Calculated properties

formula, space group, case, method, remark, result
WC, "P6̄m2, no. 187", "Hf(W), rich limits set by the pure elements or spontaneous vacancies, ignoring other compounds", optB86b-vdW on r2SCAN geometries, not checked against measurements; may not be converged with the cell's size, heat of solution of bulk hafnium at the W-rich limit 0.68 eV; heat of solution of bulk hafnium at the C-rich limit 0.19 eV
"free-standing AlN (100) thin film of 6 cation layers (body-centred tetragonal, P42/mnm)", -, "indexed on a 5.3 × 5.3 × 3.1 Å cell, 2×1 cell, with 3 H2O taken up on each face per 33 Å² cell", PBEsol on r2SCAN+rVV10 geometries, not checked against measurements; sensitive to the arrangement of H, magnitude of the vacuum-level offset between the two faces 0.00 eV
Ru(0001) (clean surface), -, "ordered monolayer of the amine C18H39N (R-NH2 → RNH2*, R = octadecyl), 5.29 molecules per nm², 1 per cell", BEEF-vdW on rev-vdW-DF2 geometries, not checked against measurements, "average reaction energy per adsorbate (uncoated surface and gas as reference, negative = favourable) -1.97 eV; work function of the bare surface 5.23 eV"
MoF6 adsorbed on bare Al(111), -, "coverage 0.91 per nm², intact", vdW-DF2, "at best metastable, as a reacted form is lower in r2SCAN+rVV10", minimum F-Al distance between adsorbate F and surface Al 1.80 Å
bixbyite In₂O₃, "Ia3̄, no. 206", "Hf(In)–Oᵢ pair, in its lowest form at each charge", HSE06, the pair may not be bound; not checked against measurements, "Ω_rel for q = +2 with EF at the valence-band maximum 9.9 Å^3; relaxation volume of the defect with charge +2, electron chemical potential at the CBM 21.8 Å^3"
a free-standing (001) film of 6 cation layers cut from polar orthorhombic (Pca21) ZrO2, -, "polar axis c, 1×2 cell, with 2 × (OH⁻ added on the positive face and H⁺ added on the negative face), doped with 2 La for Zr and 1 O vacancy per 53 Å² cell, dopants in the outermost cation layer at the polarization's positive face", r2SCAN on r2SCAN+rVV10 geometries, not checked against measurements, "La dissolution energy from hexagonal-phase La₂O₃, with monoclinic ZrO₂ as by-product -0.741 eV per La"
Si, -, "Pt(Si)–Liᵢ pair, charge -1, spin 1, about Cs symmetry, nucleus: Si with 4 Si at 2.35 to 2.37 Å, 3.7 Å from the atom with the most spin, mean of 2 alike", PBEsol on HSE06 geometries, the ground state is unsure; sensitive to the k-mesh, net spin within the atom's Voronoi cell 0.034 electrons
"BP:Se (F-43m, N_Se = 6.7×10²⁰ cm⁻³, 1.56% of P sites)", -, "periodic array of neutral dopants, at the undoped r2SCAN lattice, no spin-orbit coupling", LAK on r2SCAN geometries, the same calculation in HSE06 missed its lab check, EF − EV 1.926 eV; electron optical effective mass 0.387 m_e; intraband plasma frequency 1.54 eV
*CHCCHO → *CHCCO + *H over Rh(100), -, -, optB88-vdW//rev-vdW-DF2, the same calculation in rev-vdW-DF2 missed its lab check, transition-state energy relative to the adsorbed reactant 0.86 eV; ETS − E(gas-phase reactant) -3.01 eV
C at the Σ11 (332)[1-10] symmetric tilt grain boundary in bcc W, -, "interstitial, 1.06 solute atoms per nm²", r2SCAN, -, minimum C–W separation 2.09 Å; net Bader charge of the C solute atom -1.69 e; change in grain boundary normal expansion with respect to the clean boundary 0.05 Å
low-cristobalite SiO₂ (101) facet terminated by single silanols at 4.9/nm², -, "N atom (in C9H24N3O3Zr; bonded to 2 C and Zr; one of 3 alike) of the adsorbed product of the step O-Zr(NEtMe)3* + O3 → O-Zr(NEtMe)2(NMeCHMe-OOOH)* (earlier: Zr(NEtMe)4 binds at O-H and loses NEtMe as HNEtMe), coverage 0.61 per nm²", r2SCAN ΔSCF on r2SCAN+rVV10 geometries, not checked against measurements; the product may have lower forms, ΔBE(N 1s) vs. N bonded to 2 C and Zr in Zr(NEtMe)4(g) 0.16 eV; initial-state part of the N 1s shift (relative to N bonded to 2 C and Zr in gaseous Zr(NEtMe)4) 0.68 eV; final-state (screening) part of the N 1s shift (relative to N bonded to 2 C and Zr in gaseous Zr(NEtMe)4) -0.52 eV
"InSb:Y (F-43m, N_Y = 4.5×10²⁰ cm⁻³, 3.12% of In sites)", -, "periodic array of neutral dopants, at the undoped r2SCAN+rVV10 lattice, site symmetry -43m", r2SCAN, not checked against measurements, mean nearest-neighbour distance of yttrium 2.957 Å; distance of Y from the ideal lattice position 0.00 Å; avg. NN bond length of the replaced host atom (undoped) 2.824 Å
2H-WSe₂ (P63/mmc) with a substitutional O_Se density of 3.2×10²⁰ cm⁻³ (1% of the Se sublattice), -, "bulk layered crystal, periodic array of neutral dopants, at the undoped r2SCAN+rVV10 lattice, no spin-orbit coupling", TASK on r2SCAN+rVV10 geometries, not checked against measurements, number of free carriers per dopant atom in the host bands 0.00
"a-InGaZnO₄ surface, OH coverage 6.9 nm⁻²", -, "etch step *Zn + *OH + HF(g) + NH3(g) → *Zn-F + H2O(g) + NH3(g) (HF turning OH into H2O, with NH3 as the proton's relay, with its F going to Zn), 1.16 nm² cell", ωB97M-V//r2SCAN+rVV10, "not checked against measurements; one patch of a glass that a learned potential made; the product is barely a minimum; the surface is metastable, as it has a lower form", "ΔE_rxn (separated reactants → adsorbed products, before desorption) -1.58 eV"
oxygen vacancy (V_O) in the vicinity of the HfO₂/GaAs(110) interface, -, "2.0 Å into the amorphous HfO2 from interface 1, the upper (110) face of GaAs against HfO2, at a site bonded to 3 Hf", HSE06, one site in one model, "total spin magnetic moment (q = +1) 1 Bohr magnetons; minimum Hf–Hf distance across the vacancy (q = +1) 3.55 Å; Hirshfeld spin population of the most spin-polarized atom, Hf, charge state +1 0.29 Bohr magnetons"
cubic BAs, F-43m, "Be on B's site next to a vacancy of B, in its lowest form at each charge", r2SCAN, the spin is unsure; not checked against measurements, "lowest eigenvalue of the elastic dipole tensor in charge state -1, with the Fermi level at the VBM (positive for lattice expansion) -10.5 eV; intermediate principal value of the force dipole tensor (elastic dipole, positive for dilation of the crystal) in the -1 charge state, EF at the valence band top 4.1 eV; largest eigenvalue of the defect force-dipole tensor at charge -1, with the Fermi level at the valence band edge (positive when the defect expands the lattice) 13.8 eV"